DFT results

Compound	Space group	System	Theory	Remark	Result
OsTiP	P-62m, no. 189	r2SCAN-relaxed structure	LAK	-	ρ₀λ product along a (constant mean free path approximation) 26.9 ×10⁻¹⁶ Ω m²; product of bulk resistivity and electron mean free path for current along c, with constant mean free path 8.54 ×10⁻¹⁶ Ω m²; ρλ product (constant mean free path, from the direction-averaged conductivity) 15.7 ×10⁻¹⁶ Ω m²
LuGe2	Cmcm	-	TASK	not checked against measurements	ρ₀λ product along a (constant mean free path approximation) 11.9 ×10⁻¹⁶ Ω m²; ρλ along the b axis at constant λ 23.2 ×10⁻¹⁶ Ω m²; product of bulk resistivity and electron mean free path for current along c, with constant mean free path 9.25 ×10⁻¹⁶ Ω m²; direction-averaged ρ₀λ product (constant mean free path approximation) 12.8 ×10⁻¹⁶ Ω m²
SnHgSr	P6_3mc, no. 186	r2SCAN-relaxed structure	GGA-PBEsol	-	ρ₀λ product along a (constant mean free path approximation) 63.4 ×10⁻¹⁶ Ω m²; product of bulk resistivity and electron mean free path for current along c, with constant mean free path 95.8 ×10⁻¹⁶ Ω m²; ρλ product (constant mean free path, from the direction-averaged conductivity) 71.4 ×10⁻¹⁶ Ω m²
Cu5K2Te5	Cmcm, no. 63	structure optimized with r2SCAN, axes chosen so that c > b > a	HSE	without dispersion, so weakly bound layers or chains may lie too far apart	ρ₀λ product along a (constant mean free path approximation) 18.8 ×10⁻¹⁶ Ω m²; ρλ along the b axis at constant λ 5490 ×10⁻¹⁶ Ω m²; product of bulk resistivity and electron mean free path for current along c, with constant mean free path 200 ×10⁻¹⁶ Ω m²; ρλ product (constant mean free path, from the direction-averaged conductivity) 51.4 ×10⁻¹⁶ Ω m²
B2 TlMg	Pm-3m, no. 221	r2SCAN-relaxed structure	LAK	-	ρλ at constant λ 8.93 ×10⁻¹⁶ Ω m²
Cu2La	P6/mmm, no. 191	r2SCAN-relaxed structure	r²SCAN + spin-orbit coupling	-	ρ₀λ product along a (constant mean free path approximation) 10.0 ×10⁻¹⁶ Ω m²; product of bulk resistivity and electron mean free path for current along c, with constant mean free path 15.6 ×10⁻¹⁶ Ω m²; ρλ product (constant mean free path, from the direction-averaged conductivity) 11.4 ×10⁻¹⁶ Ω m²
Ni12Lu2As7	P-6, no. 174	r2SCAN-relaxed structure	r²SCAN	-	ρ₀λ product along a (constant mean free path approximation) 50.9 ×10⁻¹⁶ Ω m²; product of bulk resistivity and electron mean free path for current along c, with constant mean free path 14.1 ×10⁻¹⁶ Ω m²; ρλ product (constant mean free path, from the direction-averaged conductivity) 27.2 ×10⁻¹⁶ Ω m²
Cu2Sc	I4/mmm, no. 139	-	GGA-PBEsol	not checked against measurements	ρ₀λ product along a (constant mean free path approximation) 12.6 ×10⁻¹⁶ Ω m²; product of bulk resistivity and electron mean free path for current along c, with constant mean free path 15.5 ×10⁻¹⁶ Ω m²; direction-averaged ρ₀λ product (constant mean free path approximation) 13.4 ×10⁻¹⁶ Ω m²
Li2PdAl	F-43m	-	HSE	not checked against measurements	ρλ at constant λ 8.18 ×10⁻¹⁶ Ω m²
purple plague (Al2Au)	-	-	r²SCAN	not checked against measurements	ρλ at constant λ 10.2 ×10⁻¹⁶ Ω m²
Laves phase Bi2Cs	Fd-3m, no. 227	r2SCAN-relaxed structure	r²SCAN	without dispersion, so weakly bound layers or chains may lie too far apart	ρλ at constant λ 15.4 ×10⁻¹⁶ Ω m²
Sn4Ir	Ccce, no. 68	geometry optimized at the r²SCAN level, axis convention c < a < b	LAK	-	ρ₀λ product along a (constant mean free path approximation) 18.3 ×10⁻¹⁶ Ω m²; ρλ along the b axis at constant λ 27.1 ×10⁻¹⁶ Ω m²; product of bulk resistivity and electron mean free path for current along c, with constant mean free path 18.9 ×10⁻¹⁶ Ω m²; ρλ product (constant mean free path, from the direction-averaged conductivity) 20.8 ×10⁻¹⁶ Ω m²